KMg4(PO4)3 (Pnnm): theory against experiment

### Density
| source | value | notes |
|---|---|---|
| r2SCAN | 2.9 g/cm³ | calculated |
| lab | 2.898 g/cm³ | orthorhombic, X-ray density |